Relaxed structures from a DFT study of Cu on Si's site at the 90° Shockley partial in Si (Fd-3m)

They can include metastable forms and reference structures, such as a clean host or a free molecule. Learned potentials proposed many of the starting structures, and made any amorphous part.

The defect in the dipole's cell (CuSi575, charge +1), relaxed in r2SCAN:
576
Lattice="18.8602 -18.9094 0.0129 21.0645 18.9094 -0.0214 0 0 15.3992" pbc="T T T"
Si 19.627 -16.149 0.015
Si 21.82 -15.348 0.017
Si 15.044 -13.023 0.009
Si 21.73 -12.987 0.011
Si 17.268 -12.218 0.012
Si 23.918 -12.156 0.009
Si 10.545 -9.876 0.015
Si 17.251 -9.848 0.009
Si 23.901 -9.81 0.006
Si 19.479 -9.058 0.008
Si 19.522 -6.693 0.009
Si 26.146 -6.678 -0.001
Si 8.263 -5.885 0.009
Si 15.069 -5.903 0.003
Si 21.752 -5.9 0.004
Si 28.359 -5.902 0.02
Si 34.819 -3.662 0.001
Si 15.172 -3.535 0.003
Si 21.872 -3.537 0.005
Si 28.44 -3.549 0.031
Si 3.682 -2.756 0.018
Si 17.446 -2.761 0.003
Si 17.746 -0.41 0.012
Si 1.075 0.395 0.025
Si 33.96 2.649 -0.004
Si 20.262 2.745 0.005
Si 7.335 2.792 0
Si 13.743 2.892 0.015
Si 22.509 3.54 0.005
Si 29.295 3.455 0.042
Si 36.176 3.515 -0.004
Si 15.952 3.602 0.006
Si 29.34 5.842 0.031
Si 16.014 5.938 0.008
Si 22.618 5.902 0.004
Si 31.591 6.629 -0.002
Si 18.226 6.703 0.002
Si 24.86 6.679 0.006
Si 24.894 9.048 0.003
Si 11.641 9.067 -0.012
Si 18.251 9.051 0.005
Si 13.847 9.831 0.022
Si 20.458 9.845 -0.002
Si 27.128 9.832 0.014
Si 20.425 12.203 -0.004
Si 27.105 12.208 0
Si 16.03 12.921 -0.004
Si 22.635 12.994 -0.006
Si 22.535 15.355 -0.009
Si 18.108 16.131 -0.014
Si 30.637 -2.74 0.149
Si 3.34 -0.397 0.078
Si 7.628 0.428 0.071
Si 13.824 12.166 0.053
Si 13.35 0.609 0.262
Si 31.247 -0.472 0.678
Si 11.135 0.615 1.254
Si 33.381 -0.615 1.726
Si 11.723 -3.428 1.804
Si 10.574 2.866 1.758
Si 16.297 -16.154 1.932
Si 18.505 -15.353 1.938
Si 18.406 -12.993 1.934
Si 25.018 -12.955 1.92
Si 13.882 -12.266 1.934
Si 20.617 -12.201 1.933
Si 13.887 -9.872 1.927
Si 20.592 -9.841 1.93
Si 27.187 -9.812 1.905
Si 16.126 -9.069 1.936
Si 29.406 -9.086 1.924
Si 9.43 -9.045 1.941
Si 22.802 -9.04 1.931
Si 29.408 -6.764 1.93
Si 16.168 -6.691 1.938
Si 22.84 -6.686 1.93
Si 9.438 -6.64 1.929
Si 18.415 -5.911 1.934
Si 25.057 -5.901 1.922
Si 11.689 -5.828 1.867
Si 4.835 -3.532 1.946
Si 18.528 -3.544 1.938
Si 25.16 -3.547 1.924
Si 33.767 -2.907 1.941
Si 20.78 -2.753 1.926
Si 14.061 -2.705 1.907
Si 21.061 -0.399 1.91
Si 27.651 -0.415 1.883
Si 23.335 0.389 1.858
Si 37.684 0.394 1.898
Si 23.616 2.743 1.922
Si 4.068 2.763 1.931
Si 16.966 2.752 1.935
Si 32.709 3.364 1.921
Si 19.192 3.539 1.932
Si 25.901 3.495 1.922
Si 6.222 3.609 1.903
Si 12.709 3.728 1.919
Si 32.708 5.783 1.917
Si 19.298 5.896 1.928
Si 25.983 5.873 1.924
Si 12.731 6.036 1.929
Si 14.947 6.738 1.933
Si 21.521 6.693 1.927
Si 8.339 6.772 1.86
Si 28.262 9.039 1.941
Si 14.951 9.067 1.943
Si 21.558 9.056 1.926
Si 17.157 9.835 1.932
Si 23.782 9.846 1.925
Si 17.124 12.177 1.932
Si 23.759 12.213 1.922
Si 19.314 12.986 1.922
Si 25.982 13.01 1.925
Si 19.21 15.34 1.913
Si 21.399 16.143 1.913
Si 21.063 18.502 1.916
Si 31.596 -5.981 2.01
Si 27.377 -2.772 1.95
Si 7.061 -2.706 1.954
Si 14.532 -0.376 2.008
Si 4.474 0.414 1.998
Si 16.75 0.396 1.96
Si 30.358 2.649 2.019
Si 28.24 6.644 1.965
Si 31.576 -3.648 2.074
Si 6.787 -0.34 2.105
Si 29.848 0.335 2.344
Si 11.235 -0.343 3.461
Si 34.291 0.341 3.705
Si 9.465 3.684 3.694
Si 26.089 -9.064 3.837
Si 12.774 -9.036 3.844
Si 26.098 -6.734 3.848
Si 12.794 -6.636 3.823
Si 21.86 -3.546 3.849
Si 24.087 -2.755 3.844
Si 10.663 -2.651 3.752
Si 24.311 -0.398 3.821
Si 36.585 -0.415 3.798
Si 1.089 0.403 3.842
Si 26.531 0.372 3.77
Si 33.974 2.703 3.825
Si 13.683 2.781 3.826
Si 22.517 3.538 3.845
Si 36.199 3.529 3.833
Si 22.628 5.905 3.848
Si 9.445 6.01 3.763
Si 24.871 6.687 3.844
Si 11.64 6.774 3.85
Si 24.911 9.065 3.846
Si 20.418 12.194 3.846
Si 27.148 12.26 3.847
Si 22.625 12.986 3.845
Si 22.52 15.346 3.838
Si 18.115 16.144 3.84
Si 19.631 -16.146 3.864
Si 21.823 -15.345 3.867
Si 15.054 -13.014 3.855
Si 21.723 -12.99 3.859
Si 17.278 -12.217 3.858
Si 23.919 -12.194 3.854
Si 10.546 -9.875 3.861
Si 17.257 -9.85 3.856
Si 23.887 -9.847 3.853
Si 19.483 -9.062 3.855
Si 19.523 -6.699 3.854
Si 28.314 -6.028 3.851
Si 15.056 -5.875 3.861
Si 21.748 -5.904 3.853
Si 8.326 -5.804 3.863
Si 28.34 -3.719 3.862
Si 34.826 -3.624 3.885
Si 15.133 -3.497 3.868
Si 8.314 -3.389 3.853
Si 3.659 -2.764 3.861
Si 17.427 -2.747 3.864
Si 3.325 -0.403 3.866
Si 17.729 -0.396 3.92
Si 13.433 0.422 3.901
Si 20.001 0.391 3.868
Si 20.271 2.745 3.855
Si 26.986 2.705 3.876
Si 7.289 2.894 3.855
Si 15.9 3.549 3.855
Si 29.348 5.829 3.915
Si 15.991 5.902 3.857
Si 31.603 6.63 3.85
Si 18.208 6.678 3.852
Si 18.241 9.029 3.851
Si 11.637 9.095 3.856
Si 13.855 9.824 3.872
Si 20.448 9.834 3.851
Si 27.148 9.869 3.856
Si 13.84 12.15 3.899
Si 16.029 12.945 3.865
Si 30.474 -2.852 4.02
Si 29.32 3.432 3.971
Si 7.699 0.604 4.121
Si 29.903 -0.606 4.546
Si 9.904 0.606 5.12
Si 27.694 -0.605 5.534
Si 10.442 2.851 5.626
Si 11.715 -3.437 5.737
Si 33.424 -0.43 5.718
Si 37.707 0.397 5.715
Si 8.352 6.75 5.713
Si 21.105 18.511 5.749
Si 16.286 -16.155 5.786
Si 18.498 -15.359 5.791
Si 18.401 -12.998 5.788
Si 25.015 -12.942 5.794
Si 13.932 -12.211 5.782
Si 20.612 -12.21 5.787
Si 20.582 -9.851 5.784
Si 13.911 -9.834 5.769
Si 27.192 -9.824 5.758
Si 16.146 -9.052 5.78
Si 22.791 -9.059 5.778
Si 29.4 -9.061 5.791
Si 9.43 -9.049 5.788
Si 16.182 -6.683 5.777
Si 22.819 -6.71 5.78
Si 29.4 -6.737 5.799
Si 9.437 -6.648 5.784
Si 31.607 -5.997 5.837
Si 18.426 -5.908 5.779
Si 25.03 -5.94 5.773
Si 11.684 -5.835 5.762
Si 25.097 -3.602 5.777
Si 4.819 -3.545 5.779
Si 18.54 -3.548 5.779
Si 27.305 -2.89 5.768
Si 20.79 -2.753 5.777
Si 33.711 -2.796 5.78
Si 7.032 -2.707 5.769
Si 14.024 -2.699 5.817
Si 21.071 -0.401 5.788
Si 4.31 0.407 5.821
Si 16.595 0.402 5.846
Si 23.307 0.403 5.768
Si 16.952 2.746 5.783
Si 4.068 2.774 5.781
Si 23.599 2.756 5.779
Si 19.186 3.53 5.776
Si 25.87 3.531 5.776
Si 32.852 3.506 5.785
Si 6.229 3.629 5.799
Si 12.656 3.583 5.753
Si 12.7 5.929 5.761
Si 19.296 5.891 5.776
Si 25.97 5.899 5.777
Si 32.776 5.879 5.774
Si 14.914 6.694 5.781
Si 21.521 6.685 5.773
Si 28.223 6.676 5.805
Si 14.936 9.035 5.793
Si 21.558 9.049 5.773
Si 28.256 9.059 5.785
Si 17.148 9.806 5.776
Si 23.782 9.836 5.771
Si 17.128 12.148 5.773
Si 23.754 12.204 5.767
Si 19.312 12.983 5.77
Si 25.975 12.999 5.769
Si 19.22 15.343 5.764
Si 21.41 16.146 5.766
Si 31.581 -3.674 5.89
Si 6.521 -0.372 5.881
Si 14.271 -0.338 5.946
Si 30.626 2.686 5.882
Si 31.242 0.378 6.168
Si 9.811 -0.374 7.307
Si 26.765 0.342 7.537
Si 10.414 -2.682 7.595
Si 24.454 -0.402 7.64
Si 34.512 0.366 7.616
Si 9.461 3.676 7.586
Si 9.436 6 7.641
Si 19.625 -16.149 7.72
Si 21.819 -15.35 7.719
Si 15.059 -13.001 7.715
Si 21.727 -12.989 7.713
Si 17.281 -12.207 7.716
Si 23.915 -12.161 7.71
Si 10.547 -9.868 7.716
Si 17.257 -9.839 7.712
Si 23.896 -9.816 7.707
Si 12.783 -9.056 7.697
Si 19.483 -9.054 7.71
Si 26.105 -9.034 7.684
Si 12.816 -6.67 7.674
Si 19.522 -6.691 7.711
Si 26.132 -6.692 7.699
Si 8.264 -5.884 7.709
Si 15.072 -5.9 7.705
Si 21.75 -5.901 7.707
Si 28.345 -5.925 7.72
Si 28.394 -3.579 7.727
Si 34.815 -3.64 7.676
Si 8.188 -3.51 7.697
Si 15.174 -3.533 7.704
Si 21.863 -3.539 7.71
Si 3.683 -2.755 7.72
Si 17.449 -2.76 7.705
Si 24.097 -2.748 7.7
Si 17.749 -0.409 7.715
Si 36.721 -0.413 7.664
Si 1.077 0.396 7.737
Si 19.99 0.391 7.7
Si 20.26 2.744 7.705
Si 27.018 2.704 7.664
Si 34 2.701 7.718
Si 7.334 2.792 7.7
Si 13.742 2.892 7.715
Si 29.324 3.449 7.733
Si 22.505 3.54 7.702
Si 36.212 3.542 7.706
Si 15.951 3.602 7.705
Si 29.353 5.842 7.713
Si 16.013 5.939 7.707
Si 22.617 5.902 7.702
Si 31.605 6.64 7.7
Si 11.643 6.743 7.681
Si 18.227 6.7 7.701
Si 24.859 6.681 7.703
Si 18.252 9.046 7.702
Si 24.894 9.05 7.701
Si 11.641 9.067 7.69
Si 13.851 9.823 7.72
Si 20.459 9.845 7.698
Si 27.127 9.837 7.71
Si 13.831 12.155 7.749
Si 20.426 12.203 7.695
Si 27.105 12.212 7.699
Si 16.029 12.934 7.684
Si 22.636 12.994 7.695
Si 22.538 15.356 7.693
Si 18.111 16.132 7.685
Si 3.342 -0.395 7.783
Si 7.627 0.428 7.77
Si 30.608 -2.851 7.851
Si 13.351 0.608 7.962
Si 31.153 -0.604 8.339
Si 11.135 0.614 8.953
Si 33.341 -0.617 9.375
Si 11.723 -3.428 9.505
Si 10.574 2.866 9.458
Si 16.297 -16.156 9.65
Si 18.504 -15.353 9.647
Si 18.406 -12.993 9.64
Si 25.018 -12.955 9.621
Si 13.884 -12.264 9.639
Si 20.617 -12.201 9.636
Si 13.887 -9.87 9.63
Si 20.592 -9.841 9.633
Si 27.186 -9.812 9.606
Si 16.127 -9.068 9.639
Si 29.405 -9.087 9.626
Si 9.43 -9.045 9.643
Si 22.802 -9.04 9.633
Si 29.406 -6.764 9.633
Si 16.168 -6.69 9.641
Si 22.84 -6.686 9.632
Si 9.438 -6.64 9.63
Si 18.416 -5.91 9.637
Si 25.056 -5.901 9.624
Si 11.689 -5.828 9.569
Si 4.835 -3.532 9.648
Si 18.528 -3.544 9.642
Si 25.158 -3.547 9.628
Si 33.76 -2.908 9.616
Si 20.781 -2.752 9.633
Si 14.061 -2.705 9.608
Si 21.066 -0.399 9.622
Si 27.621 -0.414 9.57
Si 23.342 0.389 9.578
Si 37.684 0.392 9.629
Si 23.617 2.744 9.615
Si 4.069 2.763 9.633
Si 16.966 2.752 9.635
Si 32.715 3.373 9.637
Si 19.192 3.539 9.632
Si 25.901 3.498 9.608
Si 6.223 3.609 9.604
Si 12.709 3.727 9.619
Si 32.71 5.79 9.624
Si 19.298 5.896 9.628
Si 25.982 5.875 9.617
Si 12.731 6.036 9.629
Si 28.24 6.644 9.649
Si 14.947 6.737 9.633
Si 21.521 6.692 9.627
Si 8.339 6.772 9.562
Si 28.262 9.039 9.632
Si 14.952 9.066 9.644
Si 21.558 9.055 9.626
Si 17.157 9.834 9.624
Si 23.782 9.845 9.624
Si 17.123 12.175 9.62
Si 23.759 12.212 9.622
Si 19.313 12.984 9.62
Si 25.982 13.01 9.625
Si 19.21 15.338 9.613
Si 21.398 16.143 9.615
Si 21.065 18.502 9.63
Si 31.604 -6.013 9.711
Si 27.375 -2.771 9.654
Si 7.062 -2.707 9.655
Si 14.532 -0.376 9.709
Si 4.477 0.415 9.701
Si 16.751 0.396 9.662
Si 30.358 2.674 9.718
Si 31.587 -3.691 9.78
Si 6.789 -0.34 9.805
Si 29.811 0.365 9.959
Si 11.234 -0.343 11.161
Si 34.181 0.278 11.441
Si 9.466 3.683 11.394
Si 12.77 -9.041 11.547
Si 26.098 -9.048 11.538
Si 26.118 -6.712 11.549
Si 12.793 -6.64 11.525
Si 10.662 -2.651 11.453
Si 24.349 -0.398 11.536
Si 36.527 -0.429 11.499
Si 1.096 0.403 11.547
Si 26.584 0.372 11.5
Si 13.683 2.78 11.526
Si 22.521 3.538 11.543
Si 36.163 3.502 11.542
Si 22.629 5.904 11.547
Si 9.445 6.009 11.464
Si 24.873 6.685 11.542
Si 18.24 9.032 11.549
Si 24.911 9.062 11.545
Si 20.448 9.833 11.55
Si 20.416 12.192 11.546
Si 27.149 12.255 11.545
Si 22.624 12.984 11.545
Si 22.518 15.343 11.539
Si 18.109 16.139 11.537
Si 19.634 -16.146 11.569
Si 21.825 -15.342 11.569
Si 15.037 -13.036 11.561
Si 21.727 -12.986 11.561
Si 17.264 -12.228 11.562
Si 23.923 -12.186 11.555
Si 10.543 -9.882 11.564
Si 17.252 -9.859 11.559
Si 23.896 -9.836 11.554
Si 19.479 -9.066 11.557
Si 19.524 -6.702 11.557
Si 28.335 -5.991 11.553
Si 15.054 -5.877 11.563
Si 21.751 -5.903 11.555
Si 8.326 -5.806 11.563
Si 28.392 -3.668 11.562
Si 34.827 -3.645 11.56
Si 15.132 -3.498 11.569
Si 21.868 -3.544 11.554
Si 8.314 -3.39 11.553
Si 3.658 -2.766 11.563
Si 24.098 -2.751 11.551
Si 17.425 -2.747 11.566
Si 3.329 -0.405 11.569
Si 17.73 -0.396 11.623
Si 13.432 0.422 11.601
Si 20.002 0.391 11.574
Si 20.273 2.745 11.554
Si 26.976 2.718 11.563
Si 33.932 2.653 11.55
Si 7.29 2.894 11.555
Si 15.9 3.55 11.555
Si 29.335 5.836 11.6
Si 15.991 5.903 11.558
Si 31.592 6.62 11.556
Si 18.208 6.681 11.551
Si 11.64 6.773 11.55
Si 11.636 9.094 11.557
Si 13.855 9.819 11.577
Si 27.149 9.863 11.553
Si 13.838 12.143 11.61
Si 16.028 12.931 11.552
Si 30.536 -2.789 11.701
Si 29.286 3.448 11.67
Si 7.701 0.603 11.821
Si 30.135 -0.464 12.158
Si 9.906 0.605 12.821
Si 27.859 -0.557 13.235
Si 10.443 2.85 13.326
Si 11.713 -3.438 13.437
Si 33.255 -0.581 13.429
Si 37.683 0.384 13.401
Si 8.352 6.752 13.413
Si 21.09 18.508 13.441
Si 16.276 -16.166 13.485
Si 18.488 -15.363 13.489
Si 18.399 -13.001 13.487
Si 25.017 -12.941 13.494
Si 13.893 -12.252 13.483
Si 20.611 -12.208 13.486
Si 13.894 -9.864 13.469
Si 20.587 -9.847 13.484
Si 27.193 -9.822 13.458
Si 9.428 -9.052 13.489
Si 16.132 -9.068 13.48
Si 29.398 -9.058 13.49
Si 22.798 -9.049 13.477
Si 9.435 -6.65 13.484
Si 16.175 -6.695 13.477
Si 22.836 -6.696 13.48
Si 29.4 -6.734 13.499
Si 31.598 -5.983 13.541
Si 18.421 -5.914 13.479
Si 25.051 -5.915 13.473
Si 11.682 -5.836 13.462
Si 18.538 -3.552 13.478
Si 25.145 -3.57 13.476
Si 4.819 -3.548 13.479
Si 33.741 -2.867 13.479
Si 20.79 -2.754 13.478
Si 27.363 -2.836 13.47
Si 7.032 -2.708 13.469
Si 14.021 -2.7 13.517
Si 21.081 -0.402 13.489
Si 4.315 0.408 13.521
Si 16.591 0.402 13.545
Si 23.323 0.4 13.472
Si 16.953 2.746 13.483
Si 4.071 2.774 13.481
Si 23.601 2.754 13.478
Si 32.737 3.397 13.49
Si 19.188 3.533 13.475
Si 25.868 3.529 13.478
Si 6.231 3.631 13.498
Si 12.657 3.582 13.453
Si 32.73 5.807 13.476
Si 12.7 5.928 13.461
Si 19.296 5.894 13.476
Si 25.969 5.897 13.478
Si 14.913 6.694 13.483
Si 21.523 6.685 13.472
Si 28.222 6.67 13.507
Si 14.935 9.035 13.498
Si 21.558 9.048 13.473
Si 28.254 9.054 13.485
Si 17.147 9.807 13.475
Si 23.783 9.834 13.471
Si 17.124 12.149 13.472
Si 23.754 12.201 13.467
Si 19.31 12.98 13.469
Si 25.976 12.995 13.469
Si 19.213 15.338 13.463
Si 21.403 16.144 13.464
Si 31.577 -3.658 13.596
Si 6.524 -0.373 13.581
Si 14.268 -0.338 13.646
Si 30.45 2.56 13.577
Cu 31.225 0.418 13.935
Si 9.812 -0.375 15.008
Si 26.822 0.344 15.231
Si 10.413 -2.683 15.294
Si 24.489 -0.401 15.336
Si 36.684 -0.42 15.341
Si 34.441 0.308 15.268
Si 9.461 3.676 15.285
Si 9.437 6 15.339
Si 12.778 -9.062 15.395
Si 26.11 -9.023 15.383
Si 12.814 -6.675 15.372
Si 8.188 -3.51 15.396
Si 24.11 -2.743 15.394
Si 19.986 0.392 15.392
Si 27.008 2.71 15.377
Si 11.643 6.743 15.38
